First-principles data

According to ωB97M-V/SMD//B3LYP-D4 with no outer waters, aqueous-phase [WO2(H3SiO4)2(OH)]− (distorted trigonal bipyramidal, singlet, ligand bound by 2 O, protonated at O ×6; ligand, in any protonation state: silicate) has an IAO-derived charge on the tungsten atom of 2.12 e, a mean q_IAO per H3SiO4 ligand of -0.57 e, an average IAO charge per oxo ligand of -0.76 e, a q_IAO(OH ligand) of -0.45 e and an IAO partial charge of the most positively charged hydrogen atom of 0.431 e.